First-principles data

According to r²SCAN, Sn and Ti on each other's sites in Ti3SnC (Cmcm) (charge: 0) has an energy cost of swapping two nearby atoms of 4.03 eV.

At the r2SCAN+rVV10 level, the As–Sb antisite pair in cubic ordered AlSb0.75As0.25 (P-43m) (charge: 0) shows an energy cost of swapping two nearby atoms of -0.13 eV.

According to r²SCAN, the Cu–Y antisite pair in delafossite YCuO2 (R-3m) (charge: 0) (remark: ends as another defect, in which an exchanged atom lies far from the site that it was given) has an energy cost of swapping two nearby atoms of 3.06 eV.

According to r²SCAN, the Cd–Rb antisite pair in monoclinic Rb2CdP2O7 (P2_1/c) (charge: 0) has an energy cost of swapping two nearby atoms of 1.95 eV.

According to r2SCAN+rVV10, the O–Te antisite pair in beta-tellurium dioxide (Pbca) (charge: 0) (remark: ends as another defect, in which an exchanged atom lies far from the site that it was given) has an energy cost of swapping two nearby atoms of 8.89 eV.

At the r²SCAN level, the Cr–P antisite pair in orthorhombic chromium phosphide (Pnma) (charge: 0) shows an energy cost of swapping two nearby atoms of 4.59 eV.

According to r²SCAN, the Ru–Ta antisite pair in hexagonal TaRu3 (P-6m2) (charge: 0) has an energy cost of swapping two nearby atoms of -2.10 eV.

According to r2SCAN+U, the Bi–Fe antisite pair in monoclinic Bi5Fe2O12 (C2/m) (charge: 0) (remark: Another defect let the crystal relax to a form that is 2 meV per atom lower, so the crystal is unstable at 0 K, and these numbers are for the undistorted form) has an energy cost of swapping two nearby atoms of 0.48 eV.

According to r²SCAN, Hf and Sb on each other's sites in Ni2HfSb (P63/mmc) (charge: 0) has an energy cost of swapping two nearby atoms of 3.30 eV.

According to r²SCAN, the Eu–Mg antisite pair in orthorhombic EuMgSi (Pnma) (charge: 0) has an energy cost of swapping two nearby atoms of 1.35 eV.

At the r²SCAN level, the C–N antisite pair in rhombohedral calcium cyanamide (R-3m) (charge: 0) shows an energy cost of swapping two nearby atoms of 3.02 eV.

According to r²SCAN, the Hg–Mg antisite pair in trigonal ordered Mg0.5Hg0.5S (P3m1) (charge: 0) has an energy cost of swapping two nearby atoms of -0.07 eV.

According to r²SCAN, the Te–Zr antisite pair in tetragonal Zr3Te (I-4) (charge: 0) has an energy cost of swapping two nearby atoms of 2.13 eV.

According to r²SCAN, the Ag–Al antisite pair in chalcopyrite silver aluminum selenide (charge: 0) has an energy cost of swapping two nearby atoms of 1.82 eV.

At the r2SCAN+rVV10 level, the Al–Zn antisite pair in tetragonal zinc aluminum telluride (I-4) (charge: 0) shows an energy cost of swapping two nearby atoms of 0.30 eV.

According to r²SCAN, the Ge–Hf antisite pair in tetragonal Hf3Ge2 (P4/mbm) (charge: 0) (remark: ends as another defect, in which an exchanged atom lies far from the site that it was given) has an energy cost of swapping two nearby atoms of 4.79 eV.

According to r2SCAN+rVV10, the Cu–Ga antisite pair in monoclinic Cu3Ga3Te4Se2 (C2) (charge: 0) has an energy cost of swapping two nearby atoms of 0.82 eV.

At the r²SCAN level, the Cd–Zn antisite pair in cubic ordered Cd0.25Zn0.75Se (P-43m) (charge: 0) shows an energy cost of swapping two nearby atoms of -0.07 eV.

At the r2SCAN+rVV10 level, Mn and Te on each other's sites in alpha-MnTe (P63/mmc) (charge: 0) shows an energy cost of swapping two nearby atoms of 6.65 eV.

At the r²SCAN level, the Al–Zn antisite pair in orthorhombic ZnInAlO4 (Cmcm) (charge: 0) shows an energy cost of swapping two nearby atoms of 0.79 eV.

At the r²SCAN level, the Ni–Sr antisite pair in tetragonal SrNi2P2 (I4/mmm) (charge: 0) (remark: ends as another defect, in which an exchanged atom lies far from the site that it was given) shows an energy cost of swapping two nearby atoms of 5.04 eV.

At the r²SCAN level, Sn and Ti on each other's sites in Ti3Sn2O10 (Cmm2) (charge: 0) shows an energy cost of swapping two nearby atoms of -0.20 eV.

According to r²SCAN, the Lu–Ta antisite pair in hexagonal LuTa7O19 (P-6c2) (charge: 0) has an energy cost of swapping two nearby atoms of 1.96 eV.

At the r²SCAN level, the Ca–Ir antisite pair in rhombohedral Ca3IrO6 (R-3) (charge: 0) shows an energy cost of swapping two nearby atoms of 4.89 eV.

According to r2SCAN+rVV10, Cd and Sn on each other's sites in chalcopyrite CdSnAs2 (I-42d) (charge: 0) has an energy cost of swapping two nearby atoms of 0.77 eV.

At the r²SCAN level, Pb and Ti on each other's sites in PbTi2O6 (C2/m) (charge: 0) shows an energy cost of swapping two nearby atoms of 1.84 eV.

At the r2SCAN+rVV10 level, S and Sb on each other's sites in stibnite Sb2S3 (Pnma) (charge: 0) shows an energy cost of swapping two nearby atoms of 2.57 eV.

According to r²SCAN, the Ta–Zr antisite pair in rhombohedral Zr3Ta2C5 (R-3m) (charge: 0) has an energy cost of swapping two nearby atoms of 0.04 eV.

According to r²SCAN, the Ca–Zr antisite pair in orthorhombic calcium zirconate (Pnma) (charge: 0) has an energy cost of swapping two nearby atoms of 1.96 eV.

At the r2SCAN+rVV10 level, the Sb–Zn antisite pair in orthorhombic BaZn2Sb2 (Pnma) (charge: 0) shows an energy cost of swapping two nearby atoms of 2.30 eV.

At the r²SCAN level, the Bi–Si antisite pair in orthorhombic bismuth metasilicate (Cmc2_1) (charge: 0) shows an energy cost of swapping two nearby atoms of 2.32 eV.

According to r²SCAN, the Co–Mn antisite pair in cubic Mn3Co20B6 (Fm-3m) (charge: 0) has an energy cost of swapping two nearby atoms of 0.04 eV.